Relaxed structures from a DFT study of these cases:
- MoO2Cl2 adsorbed on a full inhibitor layer of pinacolborane (bound by HBpin + H* → BC6H12O2* + H2; 2.7 per nm²) on amorphous Al2O3 with 7.2 OH per nm²
- the reaction O-[C6H12BO2]* + MoO2Cl2 → O-MoO2Cl* + [C6H12BO2]Cl at a full inhibitor layer of pinacolborane (bound by HBpin + H* → BC6H12O2* + H2; 2.7 per nm²) on amorphous Al2O3 with 7.2 OH per nm²
- the reaction O-H* + MoO2Cl2 → O-MoO2Cl* + HCl at a full inhibitor layer of pinacolborane (bound by HBpin + H* → BC6H12O2* + H2; 2.7 per nm²) on amorphous Al2O3 with 7.2 OH per nm²
- MoO2Cl2 adsorbed on a full inhibitor layer of pinacolborane (bound by HBpin + H* → BC6H12O2* + H2; 2.7 per nm²), less one molecule per cell, on amorphous Al2O3 with 7.2 OH per nm²
- the reaction O-H* + MoO2Cl2 → O-MoO2Cl* + HCl at a full inhibitor layer of pinacolborane (bound by HBpin + H* → BC6H12O2* + H2; 2.7 per nm²), less one molecule per cell, on amorphous Al2O3 with 7.2 OH per nm²
- the reaction O-[C6H12BO2]* + MoO2Cl2 → O-MoOCl2(O[C6H12BO2])* at a full inhibitor layer of pinacolborane (bound by HBpin + H* → BC6H12O2* + H2; 2.7 per nm²), less one molecule per cell, on amorphous Al2O3 with 7.2 OH per nm²

They can include metastable forms and reference structures, such as a clean host or a free molecule. Learned potentials proposed many of the starting structures, and made any amorphous part.

A slab (Al36B2C12Cl2H36MoO67), relaxed in r2SCAN+rVV10 with the first 52 atoms held:
156
Lattice="10.3634 0 0 -0.0736 10.699 0 0 0 27.5" pbc="T T F"
H 0.559 4.656 6
H 9.607 0.713 6.199
H 5.632 10.403 6.731
O 0.467 5.129 6.829
O 9.748 10.666 6.761
H 9.216 6.821 7.071
O 5.081 10.394 7.52
H 5.85 3.325 7.611
H 1.074 0.032 7.696
O 8.667 6.339 7.703
O 9.895 2.857 7.856
O 7.309 9.059 7.923
O 7.394 1.112 8.008
O 5.21 2.731 8.013
O 2.407 3.369 8.13
Al 9.449 4.684 8.081
Al 1.776 5.05 8.104
O 2.843 6.349 8.106
Al 8.641 10.293 8.097
O 1.708 0.529 8.281
Al 1.059 2.227 8.485
Al 5.694 1.061 8.626
O 7.882 4.029 8.639
O 9.609 8.793 8.656
Al 8.473 2.212 8.85
Al 5.698 9.097 8.78
Al 8.071 7.672 8.858
O 3.776 9.044 9.201
Al 3.864 3.176 9.336
O 0.419 4.942 9.326
O 9.387 0.712 9.424
Al 3.141 7.388 9.432
O 4.031 1.361 9.509
O 6.329 7.542 9.528
Al 2.936 10.63 9.5
O 5.972 10.427 9.972
Al 6.879 4.149 10.114
O 0.801 2.328 10.245
O 5.134 4.168 10.174
Al 10.305 8.272 10.16
O 1.593 7.613 10.329
O 9.011 7.104 10.36
O 7.605 2.534 10.503
O 2.728 4.054 10.619
Al 0.226 0.58 10.739
O 4.096 6.629 10.674
Al 0.954 4.024 10.781
O 1.936 10.629 10.955
O 7.274 5.504 11.122
Al 5.875 6.843 11.183
O 9.971 9.604 11.252
Al 4.009 4.947 11.604
Al 5.871 10.116 11.64
Al 8.892 5.932 11.709
O 10.07 4.552 11.958
Al 8.006 1.805 12.092
Al 1.994 7.283 12.083
O 9.73 1.309 12.216
O 6.36 8.454 12.206
O 4.373 10.548 12.501
O 6.868 0.546 12.578
O 2.474 5.653 12.56
O 5.239 5.964 12.615
O 0.286 7.436 12.672
Al 2.54 10.395 12.685
O 4.477 3.596 12.804
Al 10.093 9.137 12.898
O 2.745 8.536 13.076
O 7.597 3.097 13.187
O 2.293 1.441 13.285
O 8.632 5.926 13.513
O 0.882 10.231 13.532
Al 0.378 1.209 13.74
Al 3.5 2.539 13.8
Al 6 3.35 13.787
Al 9.719 4.362 13.822
Al 7.076 8.533 13.89
O 8.822 8.605 13.948
Al 5.356 0.233 14.035
Al 2.264 5.406 14.292
Al 5.151 6.163 14.316
O 0.204 2.877 14.381
O 5.061 1.913 14.495
Al 9.971 7.061 14.461
O 0.565 5.52 14.557
O 2.592 3.724 14.802
O 6.503 7.158 14.803
O 6.621 10.021 14.804
H 1.652 3.344 14.882
O 6.041 4.726 14.917
O 3.508 6.55 14.864
O 3.92 9.953 14.918
O 9.356 0.852 14.954
Al 2.854 8.341 14.957
Al 7.655 5.636 15.112
O 1.018 8.033 15.213
O 8.664 4.16 15.336
Al 9.233 2.52 15.704
Al 7.985 10.678 15.76
O 8.858 6.772 15.937
H 3.953 10.082 15.881
H 0.859 8.093 16.186
H 8.557 7.631 16.32
Cl 1.789 0.824 16.433
O 7.661 1.638 16.487
O 3.185 8.439 16.719
H 4.525 3.807 16.845
O 8.346 9.357 16.812
O 10.146 2.644 17.289
B 6.947 2.342 17.422
H 5.639 5.634 17.519
H 10.221 5.787 17.492
H 8.926 9.512 17.566
H 3.415 2.755 17.722
O 7.341 3.62 17.749
H 9.716 3.325 17.828
C 4.144 3.559 17.837
H 1.554 5.379 17.807
B 2.548 7.986 17.79
O 1.144 8.022 17.891
O 5.846 1.906 18.087
H 3.651 4.442 18.246
C 0.62 5.716 18.268
Mo 0.797 1.187 18.524
C 6.097 5.536 18.504
H 6.997 6.155 18.535
C 5.262 3.08 18.746
O 9.946 10.661 18.705
C 6.464 4.097 18.812
C 0.786 7.072 18.937
O 3.112 7.375 18.892
H 9.036 7.429 18.878
H 0.319 4.97 19.003
H 5.387 5.937 19.229
O 2.185 0.659 19.325
C 9.856 7.497 19.596
H 2.465 5.012 19.948
C 2.049 7.142 19.854
H 3.924 1.942 19.968
H 8.155 4.634 19.999
H 9.907 8.518 19.965
C 4.73 2.662 20.098
C 7.259 4.021 20.104
Cl 0.219 2.707 20.18
H 7.57 2.999 20.323
H 1.78 9.251 20.283
H 9.627 6.83 20.431
H 4.336 3.53 20.631
C 2.341 5.864 20.613
H 5.506 2.201 20.707
C 2.022 8.327 20.807
H 6.679 4.401 20.946
H 3.256 5.989 21.195
H 1.528 5.636 21.306
H 3.012 8.441 21.251
H 1.298 8.174 21.609

A slab (Al36B2C12H36O65), relaxed in r2SCAN+rVV10 with the first 52 atoms held:
151
Lattice="10.3634 0 0 -0.0736 10.699 0 0 0 30" pbc="T T F"
H 0.559 4.656 6
H 9.607 0.713 6.199
H 5.632 10.403 6.731
O 0.467 5.129 6.829
O 9.748 10.666 6.761
H 9.216 6.821 7.071
O 5.081 10.394 7.52
H 5.85 3.325 7.611
H 1.074 0.032 7.696
O 8.667 6.339 7.703
O 9.895 2.857 7.856
O 7.309 9.059 7.923
O 7.394 1.112 8.008
O 5.21 2.731 8.013
O 2.407 3.369 8.13
Al 9.449 4.684 8.081
Al 1.776 5.05 8.104
O 2.843 6.349 8.106
Al 8.641 10.293 8.097
O 1.708 0.529 8.281
Al 1.059 2.227 8.485
Al 5.694 1.061 8.626
O 7.882 4.029 8.639
O 9.609 8.793 8.656
Al 8.473 2.212 8.85
Al 5.698 9.097 8.78
Al 8.071 7.672 8.858
O 3.776 9.044 9.201
Al 3.864 3.176 9.336
O 0.419 4.942 9.326
O 9.387 0.712 9.424
Al 3.141 7.388 9.432
O 4.031 1.361 9.509
O 6.329 7.542 9.528
Al 2.936 10.63 9.5
O 5.972 10.427 9.972
Al 6.879 4.149 10.114
O 0.801 2.328 10.245
O 5.134 4.168 10.174
Al 10.305 8.272 10.16
O 1.593 7.613 10.329
O 9.011 7.104 10.36
O 7.605 2.534 10.503
O 2.728 4.054 10.619
Al 0.226 0.58 10.739
O 4.096 6.629 10.674
Al 0.954 4.024 10.781
O 1.936 10.629 10.955
O 7.274 5.504 11.122
Al 5.875 6.843 11.183
O 9.971 9.604 11.252
Al 4.009 4.947 11.604
Al 5.879 10.123 11.645
Al 8.896 5.924 11.706
O 10.067 4.546 11.956
Al 8.013 1.812 12.089
Al 1.997 7.279 12.082
O 9.733 1.309 12.209
O 6.366 8.45 12.193
O 4.382 10.539 12.518
O 6.88 0.553 12.578
O 2.477 5.652 12.566
O 5.235 5.972 12.619
O 0.284 7.427 12.665
Al 2.544 10.393 12.685
O 4.493 3.597 12.788
Al 10.099 9.131 12.897
O 2.744 8.534 13.08
O 7.622 3.121 13.174
O 2.302 1.427 13.308
O 8.625 5.912 13.515
O 0.885 10.23 13.531
Al 0.373 1.216 13.727
Al 3.51 2.545 13.778
Al 6.016 3.347 13.778
Al 9.69 4.328 13.833
Al 7.075 8.504 13.87
O 8.824 8.595 13.944
Al 5.359 0.22 14.062
Al 2.253 5.397 14.297
Al 5.143 6.152 14.323
O 0.222 2.879 14.37
Al 9.963 7.038 14.445
O 5.069 1.916 14.468
O 0.552 5.504 14.552
H 1.61 3.332 14.815
O 2.577 3.708 14.78
O 6.502 7.144 14.805
O 6.636 9.982 14.787
O 6.038 4.717 14.913
O 3.498 6.551 14.876
O 3.917 9.952 14.947
O 9.425 0.842 14.968
Al 2.845 8.342 14.955
Al 7.652 5.619 15.107
O 1.006 8.022 15.194
O 8.641 4.137 15.372
Al 8.042 10.634 15.693
Al 9.252 2.501 15.803
O 8.862 6.754 15.938
H 4.019 10.084 15.904
H 0.834 8.059 16.161
H 8.566 7.612 16.319
O 7.58 1.553 16.37
H 4.27 3.578 16.733
O 3.112 8.465 16.734
O 8.46 9.382 16.822
H 2.912 1.743 17.061
O 5.439 0.931 17.23
B 6.522 1.783 17.194
O 10.207 2.438 17.243
H 9.266 9.495 17.333
H 10.214 5.738 17.705
H 2.918 0.142 17.817
H 10.16 3.18 17.844
C 4.275 3.838 17.791
B 2.462 8.064 17.812
H 4.723 4.828 17.9
O 1.053 8.041 17.882
C 3.153 1.197 17.972
O 6.432 2.837 18.059
H 3.242 3.884 18.138
H 1.549 5.425 18.096
C 4.612 1.343 18.359
C 0.596 5.77 18.502
C 5.078 2.83 18.596
H 2.497 1.571 18.76
H 8.946 7.47 18.885
C 0.707 7.199 19.019
O 3.024 7.607 18.986
H 4.686 10.076 19.191
H 0.292 5.089 19.301
C 4.957 0.404 19.506
C 9.75 7.665 19.596
H 6.011 0.484 19.777
H 9.763 8.731 19.817
C 1.953 7.421 19.942
C 5.136 3.244 20.053
H 5.461 4.283 20.12
H 1.595 9.552 20.13
H 2.519 5.355 20.233
H 4.35 0.617 20.388
H 4.146 3.169 20.509
H 9.526 7.121 20.516
H 5.83 2.626 20.619
C 2.295 6.24 20.827
C 1.856 8.701 20.762
H 2.828 8.898 21.215
H 3.173 6.477 21.429
H 1.468 6.011 21.503
H 1.113 8.615 21.557

A slab (Al36B2C12Cl2H36MoO67), relaxed in r2SCAN+rVV10 with the first 52 atoms held:
156
Lattice="10.3634 0 0 -0.0736 10.699 0 0 0 27.5" pbc="T T F"
H 0.559 4.656 6
H 9.607 0.713 6.199
H 5.632 10.403 6.731
O 0.467 5.129 6.829
O 9.748 10.666 6.761
H 9.216 6.821 7.071
O 5.081 10.394 7.52
H 5.85 3.325 7.611
H 1.074 0.032 7.696
O 8.667 6.339 7.703
O 9.895 2.857 7.856
O 7.309 9.059 7.923
O 7.394 1.112 8.008
O 5.21 2.731 8.013
O 2.407 3.369 8.13
Al 9.449 4.684 8.081
Al 1.776 5.05 8.104
O 2.843 6.349 8.106
Al 8.641 10.293 8.097
O 1.708 0.529 8.281
Al 1.059 2.227 8.485
Al 5.694 1.061 8.626
O 7.882 4.029 8.639
O 9.609 8.793 8.656
Al 8.473 2.212 8.85
Al 5.698 9.097 8.78
Al 8.071 7.672 8.858
O 3.776 9.044 9.201
Al 3.864 3.176 9.336
O 0.419 4.942 9.326
O 9.387 0.712 9.424
Al 3.141 7.388 9.432
O 4.031 1.361 9.509
O 6.329 7.542 9.528
Al 2.936 10.63 9.5
O 5.972 10.427 9.972
Al 6.879 4.149 10.114
O 0.801 2.328 10.245
O 5.134 4.168 10.174
Al 10.305 8.272 10.16
O 1.593 7.613 10.329
O 9.011 7.104 10.36
O 7.605 2.534 10.503
O 2.728 4.054 10.619
Al 0.226 0.58 10.739
O 4.096 6.629 10.674
Al 0.954 4.024 10.781
O 1.936 10.629 10.955
O 7.274 5.504 11.122
Al 5.875 6.843 11.183
O 9.971 9.604 11.252
Al 4.009 4.947 11.604
Al 5.884 10.118 11.645
Al 8.89 5.932 11.723
O 10.058 4.539 11.954
Al 8.02 1.81 12.085
Al 1.994 7.278 12.077
O 9.739 1.311 12.211
O 6.363 8.443 12.199
O 4.382 10.547 12.511
O 6.877 0.562 12.576
O 2.471 5.648 12.553
O 5.235 5.965 12.62
O 0.283 7.437 12.659
Al 2.546 10.385 12.68
O 4.515 3.574 12.766
Al 10.102 9.135 12.9
O 2.752 8.534 13.064
O 7.665 3.098 13.214
O 2.3 1.434 13.309
O 8.629 5.939 13.526
O 0.892 10.235 13.529
Al 0.389 1.222 13.715
Al 3.528 2.539 13.761
Al 6.036 3.354 13.769
Al 9.629 4.364 13.838
Al 7.074 8.457 13.878
O 8.818 8.651 13.958
Al 5.364 0.211 14.05
Al 2.247 5.401 14.283
Al 5.165 6.128 14.33
O 0.181 2.881 14.397
Al 9.958 7.024 14.428
O 5.08 1.909 14.482
O 0.55 5.487 14.546
H 1.621 3.34 14.797
O 2.58 3.703 14.755
O 6.632 9.963 14.774
O 6.016 4.682 14.921
O 3.506 6.532 14.856
O 6.493 7.136 14.853
Al 2.859 8.319 14.939
O 3.925 9.942 14.935
O 9.437 0.827 14.971
O 1.027 8.012 15.164
O 8.633 4.145 15.417
Al 7.59 5.634 15.446
Al 8.074 10.553 15.64
Al 9.208 2.499 15.705
O 8.941 6.816 15.929
H 4.044 10.018 15.896
H 0.856 8.019 16.135
O 7.57 1.538 16.331
H 8.678 7.657 16.366
H 3.882 3.297 16.74
O 3.154 8.428 16.711
O 8.455 9.39 16.852
B 6.487 1.706 17.103
H 2.889 1.314 17.15
O 5.513 0.787 17.295
O 10.045 2.456 17.303
H 9.172 9.553 17.476
H 10.272 5.639 17.578
H 6.57 3.909 17.744
Cl 6.922 5.543 17.701
C 3.918 3.582 17.789
O 1.101 7.929 17.827
B 2.502 7.968 17.771
O 6.224 2.865 17.871
H 4.206 4.633 17.858
H 3.074 10.445 17.932
H 1.607 5.319 17.973
C 3.229 0.823 18.064
H 2.919 3.471 18.212
C 4.658 1.174 18.415
C 0.647 5.65 18.38
C 4.891 2.725 18.565
O 0.016 0.03 18.732
H 8.986 7.307 18.825
H 2.574 1.11 18.886
Mo 9.938 1.66 18.913
C 0.751 7.059 18.943
O 3.069 7.482 18.93
H 0.338 4.946 19.153
H 4.949 9.996 19.351
O 8.33 1.686 19.451
C 9.792 7.494 19.536
C 5.122 0.353 19.607
H 6.165 0.556 19.849
H 9.796 8.552 19.792
C 1.99 7.264 19.876
C 5.068 3.215 19.982
H 5.251 4.29 19.981
H 2.558 5.193 20.117
H 1.599 9.381 20.112
H 9.578 6.912 20.436
H 4.503 0.554 20.483
Cl 0.914 2.594 20.514
H 5.891 2.709 20.483
H 4.146 3.031 20.537
C 2.333 6.063 20.733
C 1.882 8.523 20.726
H 2.855 8.722 21.18
H 3.207 6.288 21.346
H 1.502 5.813 21.396
H 1.144 8.41 21.522

A slab (Al36B2C12ClH35MoO67), relaxed in r2SCAN+rVV10 with the first 52 atoms held:
154
Lattice="10.3634 0 0 -0.0736 10.699 0 0 0 27.5" pbc="T T F"
H 0.559 4.656 6
H 9.607 0.713 6.199
H 5.632 10.403 6.731
O 0.467 5.129 6.829
O 9.748 10.666 6.761
H 9.216 6.821 7.071
O 5.081 10.394 7.52
H 5.85 3.325 7.611
H 1.074 0.032 7.696
O 8.667 6.339 7.703
O 9.895 2.857 7.856
O 7.309 9.059 7.923
O 7.394 1.112 8.008
O 5.21 2.731 8.013
O 2.407 3.369 8.13
Al 9.449 4.684 8.081
Al 1.776 5.05 8.104
O 2.843 6.349 8.106
Al 8.641 10.293 8.097
O 1.708 0.529 8.281
Al 1.059 2.227 8.485
Al 5.694 1.061 8.626
O 7.882 4.029 8.639
O 9.609 8.793 8.656
Al 8.473 2.212 8.85
Al 5.698 9.097 8.78
Al 8.071 7.672 8.858
O 3.776 9.044 9.201
Al 3.864 3.176 9.336
O 0.419 4.942 9.326
O 9.387 0.712 9.424
Al 3.141 7.388 9.432
O 4.031 1.361 9.509
O 6.329 7.542 9.528
Al 2.936 10.63 9.5
O 5.972 10.427 9.972
Al 6.879 4.149 10.114
O 0.801 2.328 10.245
O 5.134 4.168 10.174
Al 10.305 8.272 10.16
O 1.593 7.613 10.329
O 9.011 7.104 10.36
O 7.605 2.534 10.503
O 2.728 4.054 10.619
Al 0.226 0.58 10.739
O 4.096 6.629 10.674
Al 0.954 4.024 10.781
O 1.936 10.629 10.955
O 7.274 5.504 11.122
Al 5.875 6.843 11.183
O 9.971 9.604 11.252
Al 4.009 4.947 11.604
Al 5.878 10.125 11.646
Al 8.896 5.926 11.709
O 10.065 4.54 11.96
Al 8.015 1.808 12.086
Al 1.994 7.277 12.081
O 9.739 1.316 12.211
O 6.359 8.447 12.187
O 4.38 10.542 12.521
O 6.889 0.549 12.571
O 2.471 5.648 12.561
O 5.233 5.968 12.617
O 0.277 7.422 12.662
Al 2.541 10.386 12.685
O 4.496 3.591 12.785
Al 10.096 9.126 12.897
O 2.744 8.531 13.077
O 7.63 3.102 13.194
O 2.292 1.43 13.311
O 8.621 5.911 13.517
O 0.886 10.224 13.528
Al 0.377 1.208 13.728
Al 3.51 2.54 13.771
Al 6.016 3.341 13.782
Al 9.686 4.335 13.835
Al 7.068 8.494 13.86
O 8.816 8.6 13.941
Al 5.341 0.211 14.075
Al 2.249 5.4 14.293
Al 5.138 6.146 14.322
O 0.193 2.866 14.41
O 5.064 1.911 14.472
Al 9.962 7.039 14.455
O 0.548 5.498 14.55
H 1.619 3.334 14.826
O 2.574 3.707 14.769
O 6.495 7.141 14.8
O 6.623 9.969 14.772
O 6.036 4.714 14.91
O 3.495 6.543 14.868
O 3.898 9.958 14.948
O 9.426 0.814 14.963
Al 2.838 8.336 14.96
Al 7.643 5.63 15.116
O 1.004 8.016 15.193
O 8.634 4.146 15.375
Al 9.171 2.488 15.728
Al 8.039 10.591 15.676
O 8.856 6.758 15.934
H 4.001 10.067 15.91
H 0.846 8.016 16.172
O 7.584 1.551 16.312
H 8.578 7.616 16.335
O 3.135 8.447 16.725
H 4.069 3.578 16.756
O 8.443 9.356 16.812
H 2.971 1.636 16.981
B 6.51 1.795 17.126
O 5.506 0.87 17.241
O 10.025 2.461 17.309
H 9.17 9.502 17.43
H 10.272 5.584 17.602
H 2.999 0.048 17.779
C 4.137 3.806 17.819
O 1.088 7.897 17.822
B 2.488 7.98 17.787
C 3.206 1.111 17.909
O 6.354 2.923 17.863
H 4.522 4.821 17.931
H 1.616 5.301 17.98
H 3.134 3.771 18.246
C 4.646 1.312 18.333
C 0.656 5.617 18.395
C 5.06 2.832 18.529
O 0.078 10.672 18.587
H 2.547 1.482 18.694
H 8.977 7.259 18.8
Mo 9.971 1.559 18.872
C 0.742 7.033 18.944
O 3.053 7.509 18.949
H 0.37 4.913 19.176
H 4.7 10.08 19.239
O 8.373 1.427 19.406
C 4.968 0.418 19.521
C 9.772 7.462 19.52
H 6.016 0.509 19.807
H 9.761 8.524 19.757
C 1.972 7.261 19.887
C 5.245 3.243 19.977
H 5.54 4.293 20.015
H 2.584 5.2 20.122
H 1.551 9.372 20.131
H 4.34 0.665 20.379
H 9.556 6.893 20.427
Cl 0.852 2.51 20.537
H 6.016 2.648 20.463
H 4.308 3.134 20.527
C 2.335 6.063 20.738
C 1.834 8.513 20.742
H 2.797 8.721 21.211
H 1.506 5.793 21.396
H 3.2 6.303 21.358
H 1.087 8.383 21.527

A slab (Al36B2C12H36O65), relaxed in r2SCAN+rVV10 with the first 52 atoms held:
151
Lattice="10.3634 0 0 -0.0736 10.699 0 0 0 30" pbc="T T F"
H 0.559 4.656 6
H 9.607 0.713 6.199
H 5.632 10.403 6.731
O 0.467 5.129 6.829
O 9.748 10.666 6.761
H 9.216 6.821 7.071
O 5.081 10.394 7.52
H 5.85 3.325 7.611
H 1.074 0.032 7.696
O 8.667 6.339 7.703
O 9.895 2.857 7.856
O 7.309 9.059 7.923
O 7.394 1.112 8.008
O 5.21 2.731 8.013
O 2.407 3.369 8.13
Al 9.449 4.684 8.081
Al 1.776 5.05 8.104
O 2.843 6.349 8.106
Al 8.641 10.293 8.097
O 1.708 0.529 8.281
Al 1.059 2.227 8.485
Al 5.694 1.061 8.626
O 7.882 4.029 8.639
O 9.609 8.793 8.656
Al 8.473 2.212 8.85
Al 5.698 9.097 8.78
Al 8.071 7.672 8.858
O 3.776 9.044 9.201
Al 3.864 3.176 9.336
O 0.419 4.942 9.326
O 9.387 0.712 9.424
Al 3.141 7.388 9.432
O 4.031 1.361 9.509
O 6.329 7.542 9.528
Al 2.936 10.63 9.5
O 5.972 10.427 9.972
Al 6.879 4.149 10.114
O 0.801 2.328 10.245
O 5.134 4.168 10.174
Al 10.305 8.272 10.16
O 1.593 7.613 10.329
O 9.011 7.104 10.36
O 7.605 2.534 10.503
O 2.728 4.054 10.619
Al 0.226 0.58 10.739
O 4.096 6.629 10.674
Al 0.954 4.024 10.781
O 1.936 10.629 10.955
O 7.274 5.504 11.122
Al 5.875 6.843 11.183
O 9.971 9.604 11.252
Al 4.009 4.947 11.604
Al 5.878 10.123 11.645
Al 8.896 5.924 11.706
O 10.066 4.546 11.956
Al 8.011 1.812 12.089
Al 1.995 7.278 12.082
O 9.731 1.309 12.208
O 6.365 8.45 12.192
O 4.381 10.538 12.517
O 6.878 0.554 12.578
O 2.476 5.652 12.565
O 5.234 5.972 12.619
O 0.282 7.426 12.664
Al 2.543 10.393 12.686
O 4.491 3.597 12.787
Al 10.098 9.13 12.898
O 2.742 8.534 13.079
O 7.619 3.121 13.173
O 2.301 1.428 13.307
O 8.624 5.911 13.516
O 0.884 10.23 13.532
Al 0.371 1.216 13.728
Al 3.508 2.545 13.778
Al 6.014 3.347 13.778
Al 9.689 4.327 13.834
Al 7.074 8.504 13.87
O 8.823 8.594 13.943
Al 5.357 0.221 14.062
Al 2.252 5.397 14.296
Al 5.141 6.153 14.323
O 0.22 2.878 14.372
Al 9.962 7.037 14.447
O 5.067 1.916 14.467
O 0.55 5.504 14.551
H 1.61 3.332 14.819
O 2.576 3.709 14.78
O 6.501 7.144 14.804
O 6.635 9.982 14.785
O 6.036 4.717 14.914
O 3.497 6.551 14.876
O 3.912 9.955 14.944
O 9.421 0.842 14.966
Al 2.844 8.343 14.955
Al 7.65 5.619 15.105
O 1.004 8.021 15.195
O 8.638 4.135 15.371
Al 8.04 10.633 15.693
Al 9.25 2.501 15.804
O 8.86 6.752 15.938
H 4.011 10.09 15.901
H 0.834 8.06 16.163
H 8.566 7.61 16.321
O 7.578 1.548 16.375
H 4.29 3.57 16.738
O 3.114 8.467 16.732
O 8.456 9.379 16.819
H 2.908 1.748 17.052
O 5.432 0.924 17.222
B 6.518 1.771 17.2
O 10.21 2.443 17.24
H 9.253 9.495 17.343
H 10.231 5.731 17.686
H 2.9 0.141 17.8
C 4.286 3.827 17.796
B 2.465 8.061 17.809
H 10.102 3.145 17.879
H 4.742 4.813 17.912
O 1.056 8.039 17.88
C 3.143 1.193 17.961
O 6.433 2.813 18.08
H 3.249 3.881 18.132
H 1.566 5.424 18.082
C 4.601 1.328 18.353
C 0.609 5.763 18.486
C 5.073 2.809 18.605
H 2.488 1.569 18.749
H 8.95 7.451 18.888
C 0.714 7.188 19.014
O 3.029 7.6 18.981
H 4.664 10.052 19.166
H 0.306 5.075 19.279
C 4.938 0.376 19.491
C 9.757 7.646 19.596
H 5.992 0.45 19.763
H 9.77 8.711 19.821
C 1.957 7.41 19.936
C 5.119 3.212 20.065
H 5.451 4.248 20.145
H 1.596 9.539 20.126
H 2.529 5.345 20.224
H 4.331 0.584 20.374
H 4.123 3.141 20.508
H 9.54 7.099 20.516
H 5.801 2.583 20.634
C 2.3 6.228 20.82
C 1.858 8.689 20.759
H 2.83 8.887 21.212
H 3.175 6.467 21.426
H 1.471 5.996 21.492
H 1.115 8.601 21.553

A slab (Al36B2C12Cl2H36MoO67), relaxed in r2SCAN+rVV10 with the first 52 atoms held:
156
Lattice="10.3634 0 0 -0.0736 10.699 0 0 0 27.5" pbc="T T F"
H 0.559 4.656 6
H 9.607 0.713 6.199
H 5.632 10.403 6.731
O 0.467 5.129 6.829
O 9.748 10.666 6.761
H 9.216 6.821 7.071
O 5.081 10.394 7.52
H 5.85 3.325 7.611
H 1.074 0.032 7.696
O 8.667 6.339 7.703
O 9.895 2.857 7.856
O 7.309 9.059 7.923
O 7.394 1.112 8.008
O 5.21 2.731 8.013
O 2.407 3.369 8.13
Al 9.449 4.684 8.081
Al 1.776 5.05 8.104
O 2.843 6.349 8.106
Al 8.641 10.293 8.097
O 1.708 0.529 8.281
Al 1.059 2.227 8.485
Al 5.694 1.061 8.626
O 7.882 4.029 8.639
O 9.609 8.793 8.656
Al 8.473 2.212 8.85
Al 5.698 9.097 8.78
Al 8.071 7.672 8.858
O 3.776 9.044 9.201
Al 3.864 3.176 9.336
O 0.419 4.942 9.326
O 9.387 0.712 9.424
Al 3.141 7.388 9.432
O 4.031 1.361 9.509
O 6.329 7.542 9.528
Al 2.936 10.63 9.5
O 5.972 10.427 9.972
Al 6.879 4.149 10.114
O 0.801 2.328 10.245
O 5.134 4.168 10.174
Al 10.305 8.272 10.16
O 1.593 7.613 10.329
O 9.011 7.104 10.36
O 7.605 2.534 10.503
O 2.728 4.054 10.619
Al 0.226 0.58 10.739
O 4.096 6.629 10.674
Al 0.954 4.024 10.781
O 1.936 10.629 10.955
O 7.274 5.504 11.122
Al 5.875 6.843 11.183
O 9.971 9.604 11.252
Al 4.009 4.947 11.604
Al 5.865 10.115 11.647
Al 8.894 5.932 11.707
O 10.064 4.54 11.952
Al 7.998 1.797 12.086
Al 1.992 7.285 12.082
O 9.73 1.322 12.195
O 6.352 8.453 12.21
O 4.377 10.54 12.536
O 6.877 0.529 12.585
O 2.48 5.662 12.563
O 5.228 5.973 12.623
O 0.27 7.412 12.642
Al 2.541 10.386 12.685
O 4.495 3.584 12.784
Al 10.097 9.119 12.897
O 2.727 8.54 13.089
O 7.594 3.088 13.179
O 2.3 1.425 13.314
O 8.616 5.903 13.507
O 0.877 10.231 13.527
Al 0.378 1.215 13.696
Al 3.516 2.539 13.782
Al 6.003 3.348 13.797
Al 9.698 4.336 13.809
Al 7.069 8.527 13.895
O 8.814 8.585 13.924
Al 5.373 0.219 14.074
Al 2.255 5.423 14.293
Al 5.138 6.172 14.329
O 0.222 2.868 14.382
Al 9.939 7.022 14.431
O 5.065 1.906 14.491
O 0.55 5.493 14.54
O 2.583 3.732 14.743
H 1.632 3.352 14.798
O 6.496 7.159 14.814
O 6.663 10.025 14.84
O 9.383 0.841 14.901
O 6.023 4.728 14.916
O 3.491 6.577 14.893
Al 2.804 8.348 14.989
O 3.948 9.916 14.976
Al 7.639 5.608 15.13
O 0.969 8.009 15.16
O 8.634 4.11 15.31
Al 9.232 2.493 15.701
Al 8.099 10.595 15.766
O 8.864 6.718 15.919
H 4.015 10.015 15.942
H 0.764 8.052 16.129
H 8.593 7.588 16.314
H 2.853 1.867 16.726
O 8.519 9.229 16.732
O 7.941 1.442 16.756
O 2.957 8.54 16.78
H 3.812 3.325 17.042
O 10.099 2.604 17.282
H 9.21 9.313 17.398
C 3.101 2.625 17.474
H -0.031 5.634 17.54
H 10.295 3.501 17.578
H 2.18 3.152 17.724
O 0.828 8.062 17.78
B 2.235 8.194 17.845
H 1.656 5.566 18.116
H 2.759 0.065 18.274
O 4.989 1.421 18.312
Cl 7.629 3.998 18.322
C 0.62 5.76 18.409
Mo 8.608 1.701 18.556
H 5.109 4.306 18.624
H 8.699 7.096 18.578
O 9.544 0.306 18.66
C 3.677 1.946 18.691
C 0.46 7.194 18.904
H 3.468 4.831 19.022
C 2.828 0.764 19.109
O 2.699 7.87 19.098
H 0.327 5.049 19.184
C 9.397 7.45 19.336
H 1.82 1.081 19.379
O 7.086 1.151 19.419
B 5.793 1.646 19.385
C 4.352 4.323 19.405
H 9.215 8.507 19.528
C 4.018 2.919 19.879
C 1.541 7.609 19.945
H 3.274 0.236 19.952
H 0.862 9.674 19.975
H 4.745 4.903 20.241
Cl 9.766 2.691 20.32
H 9.189 6.89 20.25
O 5.257 2.347 20.41
H 2.237 5.626 20.466
H 2.033 3.284 20.621
C 1.179 8.898 20.669
C 1.885 6.532 20.949
C 2.999 2.942 20.994
H 2.055 9.25 21.216
H 2.864 1.957 21.437
H 0.376 8.727 21.387
H 1.01 6.286 21.553
H 2.671 6.89 21.615
H 3.332 3.63 21.773
